At the DFT (r2SCAN) level, Ti2WC3 [C2/m] shows a bulk modulus B0 of 306 GPa.

According to DFT (r2SCAN), Ge2IrO6 [P42/mnm] has a bulk modulus B0 of 263 GPa.

According to r²SCAN+rVV10, wurtzite manganese sulfide has a bulk modulus B0 of 62 GPa. As measured, MnS (alabandite, Fm-3m) has a bulk modulus of 81 GPa (isothermal, static compression).

At the DFT (r2SCAN) level, Cu2 Hg1 S1 Se3 Si1 [Cm] shows a bulk modulus B0 of 69 GPa.

At the DFT (r2SCAN) level, Nb2BC [Cmcm] shows a bulk modulus B0 of 273 GPa.

According to r²SCAN+rVV10, Fe2 Sn1 Ta2 Te1 [P4̄m2] has a bulk modulus B0 of 189 GPa.

At the DFT (r2SCAN) level, Ge1 Pa1 Rh1 [Pnma] shows a bulk modulus B0 of 144 GPa.

At the r²SCAN+rVV10 level, Po3 Se4 [P1̄] shows a bulk modulus B0 of 38 GPa.

At the r²SCAN+rVV10 level, Ca1 Co2 O4 [P2₁/m] shows a bulk modulus B0 of 168 GPa.

At the DFT (r2SCAN) level, O3 Ra1 Ta1 [Pm3̄m] shows a bulk modulus B0 of 191 GPa.

According to r²SCAN+rVV10, smithite (AgAsS₂) [C2/c] has a bulk modulus B0 of 37 GPa.

According to r²SCAN+rVV10, Be₂(BO₃)(OH)·H₂O [P1] has a bulk modulus B0 of 81 GPa.

According to DFT (r2SCAN), Al1 Fe1 Mn2 [Imm2] has a bulk modulus B0 of 105 GPa.

According to DFT-PBEsol, Ca1 Hf1 N3 Zr1 [P3m1] has a bulk modulus B0 of 205 GPa.

At the DFT (r2SCAN) level, Ba3 Cr1 Ni1 O12 Pb1 Re2 [R3m] shows a bulk modulus B0 of 160 GPa.

At the r²SCAN+rVV10 level, Ba2 Ge1 Te1 [Cmcm] shows a bulk modulus B0 of 30 GPa.